First-principles data

formula & space group & theory & average Bader volume per La atom [Å^3] & average Bader volume per Pd atom [Å^3] & average Bader volume per Sb atom [Å^3] & average Bader volume per As atom [Å^3] \\
\hline
La$_2$Pd$_4$Sb$_3$As & P-4m2 & r²SCAN & 23.1 & 20.6 & 24.1 & 21.0 \\